DFT results

At the PET-MAD-S 1.6 (machine-learned potential) level, rhombohedral RbNbCl₆ (R-3m) shows an elastic stiffness c44 of 7.08 GPa and a polycrystalline Poisson's ratio ν (Hill average) of 0.314.
According to MACE-MPA-0 (machine-learned potential), tetragonal Ta₂Ni₃ (P4/nmm) has an elastic stiffness c44 of 90.73 GPa, a polycrystalline Poisson's ratio ν (Hill average) of 0.313, an aggregate compressional wave velocity V_P of 4.651 km s⁻¹, a transverse acoustic velocity v_T in polycrystalline form of 2.426 km s⁻¹ and a Debye temperature from elastic constants of 336.7 K.